Simulation summary

Task: estimate the result of a mean-field microkinetic model on optB88-vdW//rev-vdW-DF2 (worse than guessing on published processes) for thermal ALD of MoSi2 on Mo/Si-terminated tetragonal MoSi2(110) from MoCl4, then Si3H8 (doses: 10 Pa for 2 s then 100 Pa for 10 s, with 5 s purges) (remark: this model missed its lab check; self-limited growth).
Answer: net Mo atom uptake per ALD cycle at 200 °C 1.4 atoms/nm² and net Si atom uptake per ALD cycle at 200 °C 2.9 atoms/nm²

Task: estimate the result of a mean-field microkinetic model on rev-vdW-DF2 (worse than guessing on published processes) for molybdenum thermal ALD on the Mo(111) surface by alternating MoF6 and Al(CH3)3 pulses (doses: 10 Pa for 2 s then 100 Pa for 10 s, with 5 s purges) (remark: this model missed its lab check; saturation is unsure, as dense layers rebuild the surface; no growth of Mo, with solid C favoured; that may be false, as this functional puts deposition too far uphill).
Answer: net Mo atom uptake per ALD cycle at 100 °C 0.00 atoms/nm², net Mo atom uptake per ALD cycle at 200 °C 0.00 atoms/nm², net Mo atom uptake per ALD cycle at 300 °C 0.00 atoms/nm² and net Mo atom uptake per ALD cycle at 400 °C 0.00 atoms/nm²

Task: estimate the result of a mean-field microkinetic model on RPBE//rev-vdW-DF2 (worse than guessing on published processes) for Mo5Si3-on-Mo5Si3(110) thermal ALD (Si-terminated starting surface, MoF6 pulse then SiH2Cl2 pulse) (doses: 10 Pa for 2 s then 100 Pa for 10 s, with 5 s purges) (remark: this model missed its lab check; some by-products' volatility is assumed; saturation is unsure, as dense layers rebuild the surface; no growth of Mo5Si3; that may be false, as this functional puts deposition too far uphill).
Answer: net Mo atom uptake per ALD cycle at 200 °C 0.00 atoms/nm², net Si atom uptake per ALD cycle at 200 °C 0.00 atoms/nm², net Mo atom uptake per ALD cycle at 300 °C 0.00 atoms/nm², net Si atom uptake per ALD cycle at 300 °C -0.0086 atoms/nm², net Mo atom uptake per ALD cycle at 400 °C -0.12 atoms/nm² and net Si atom uptake per ALD cycle at 400 °C -0.070 atoms/nm²